Within PBEsol on HSE06 geometries, substitutional P on the O site in β-Ga2O3 (0 charge state, spin-1/2, at the O site with 3 Ga neighbors at an average distance of 1.91 Å, near-Cs symmetry) (remark: this charge is never the stable one) is found to have a net spin magnetization summed over all Ga sites of 0.08 electrons, a net spin magnetization summed over all O sites of 0.32 electrons and a net spin magnetization summed over all P sites of 0.60 electrons. Within a collision-limit estimate on CCSD(T)//PBE0-D3(BJ) with Lindemann falloff, the gas-phase reaction NiI2 → NiI + I (remark: not checked against measurements; the program warned about an electronic state; spin-orbit coupling is treated only roughly) is found to have a log10 of an upper bound on the rate constant in s⁻¹ at 300 °C, in 100 Pa of N2 of -9.5. Within scalar-relativistic r²SCAN, an isolated neutral Kr–Zr atom pair (lowest-lying state found, measured from the free-atom dissociation limit) (remark: not checked against measurements; r2SCAN's free Zr atom has a configuration that isn't the lowest in CCSD(T)) is found to have a pair interaction energy at an interatomic distance of 1 Å of 196.1 eV, a pair interaction energy at an interatomic distance of 1.1 Å of 133.1 eV, a pair interaction energy at an interatomic distance of 1.2 Å of 91.40 eV, a pair interaction energy at an interatomic distance of 1.3 Å of 62.35 eV, a pair interaction energy at an interatomic distance of 1.4 Å of 42.92 eV and a pair interaction energy at an interatomic distance of 1.5 Å of 29.77 eV. Within DD-PBE0 on HSE06 geometries, a vacancy of Ga next to interstitial H in zinc-blende GaAs in F-43m (charge 0, spin 1, about Cs symmetry, nucleus: Ga with 4 As at 2.44 to 2.47 Å, 2.44 Å from the atom with the most spin, mean of 2 alike) (remark: the ground state is unsure) is found to have a local spin population from Voronoi analysis of 0.011 electrons. Within r2SCAN, interstitial Ru in HfO2 in Pca21 (in the lowest form on its migration path) (remark: a rival form or path lies close; the supercell may bias an open shell's anisotropy; not checked against measurements) is found to have a lowest eigenvalue of the elastic dipole tensor in charge state +1, with the Fermi level at the VBM (positive for lattice expansion) of 19.3 eV, a middle principal elastic dipole moment at charge +1, Fermi level at VBM (sign convention: positive expands the crystal) of 21.9 eV and a most positive principal value of the elastic dipole tensor for charge state +1, Fermi level pinned at the VBM (positive for an expansive defect) of 29.9 eV. the gas-phase dissociative ionization e⁻ + ZnCl(hmds) → ZnCl + hmds⁺ (rearranged) + 2 e⁻ (hmds: bis(trimethylsilyl)amido) was studied in ωB97M-V//ωB97X-D3(BJ) (remark: not checked against measurements), where its thermodynamic threshold energy at 0 K equals 9.50 eV. an isolated neutral He–Sr atom pair (lowest-lying state found, measured from the free-atom dissociation limit) was studied in scalar-relativistic Hartree-Fock (remark: not checked against measurements), where its pair interaction energy at an interatomic distance of 2.2 Å equals 0.747 eV, its pair interaction energy at an interatomic distance of 2.4 Å equals 0.543 eV, its pair interaction energy at an interatomic distance of 2.6 Å equals 0.411 eV, its pair interaction energy at an interatomic distance of 2.8 Å equals 0.314 eV, its pair interaction energy at an interatomic distance of 3 Å equals 0.239 eV and its pair interaction energy at an interatomic distance of 3.25 Å equals 0.166 eV. The reaction SiHCl3(g) + H* → SiHCl2* + HCl(g) (exchange with a surface group; the two bonds swap partners) at a surface Ge atom on (111) face of germanium capped with hydrogen atoms (surface cell area 1.25 nm²) was studied in HSE06-D3(BJ)//r²SCAN+rVV10 (remark: not checked against measurements), where its activation barrier from the adsorbed state equals 1.95 eV, its ETS − E(separated reactants) equals 1.55 eV, its activation energy of the reverse reaction starting from the adsorbed products equals 1.59 eV and its energetic span of the reaction path, desorption included (largest rise from any state to a later one) equals 1.95 eV. wurtzite GaN with Zn on 8.33% of the cation sites and Ti on 8.33% of the cation sites ((0001) film at +2% biaxial strain, one quasi-random Ga40Zn4Ti4N48 cell, single domain) was studied in LDA (remark: not checked against measurements), where its 33 component of the piezoelectric stress tensor e equals 1.29 C/m², its 31 component of the piezoelectric stress tensor e equals -0.26 C/m², its 15 component of the piezoelectric stress tensor e equals -0.17 C/m² and its piezoelectric modulus e31,f of a laterally clamped film equals -0.66 C/m². Within r2SCAN, a Ga atom (bonded to 4 O; 3.48 Å from the defect) at an O vacancy holding two H (charge 0; as two H on metals; the missing O was bonded to 3 In; nearest metals In at 2.0 Å, In at 2.2 Å, In at 2.3 Å, Ga at 3.0 Å and Zn at 3.1 Å) in amorphous In-Ga-Zn oxide (In:Ga:Zn = 4:2:3) (remark: not checked against measurements; a learned potential made the glass; with the core hole its sign may differ) is found to have a ΔEB(Ga 1s, initial state) with respect to the pristine-film Ga average of -0.01 eV and a change in the atom's initial-state Ga 1s binding energy on introducing the defect of -0.03 eV. Within HSE06+rVV10 on r²SCAN+rVV10 geometries, one Au atom on free-standing monolayer 1H-WS2 with two neighbouring empty S columns (remark: the same calculation in r2SCAN+rVV10 missed its lab check) is found to have an energy at the penetration transition state, referenced to the free atom of -0.39 eV and a relative energy of the pass-through transition state (zero: adatom on pristine sheet) of 0.34 eV. Within r2SCAN, interstitial Na at the intrinsic stacking fault on (111) in cubic ZnTe in F-43m (q = +1) (remark: not checked against measurements) is found to have a minimum segregation energy over sites in the planar fault, for the side of the polar fault on which the defect has the lower energy, negative if bound to the fault of -0.191 eV.